Calculated properties

transition-state theory on ωB97M-V//r2SCAN+rVV10 gives H2 adsorbed on methylated amorphous SiO2 (a model of SiOCH), with 2.8 Si-CH3 and 1.4 OH per nm², carrying the product of O-H* + Ru(EtCp)(NC4H4) → O-Ru(EtCp)* + pyrrole (1.45 nm² cell, gas at 10 Pa) (remark: not checked against measurements; one patch of a glass that a learned potential made; the reference surface relaxed to a lower form; the slab may have a lower form) a log10 of the equilibrium fractional coverage of the molecular (non-dissociated) precursor state at 250 °C, ignoring its reactions of -5.3.